Computed values

Compound  Case  Theory  Remark  Shortest bond from adsorbate N to surface Rh [Å]  Longest N-H bond length within the adsorbate [Å]
NH3 adsorbed on Rh(211) precovered with 1.7 hfac per nm²  1.78 nm² cell, hfac: hexafluoroacetylacetonate  rev-vdW-DF2  the layer has a lower arrangement that the search missed; the search may have missed a lower arrangement of the layer  2.13  1.03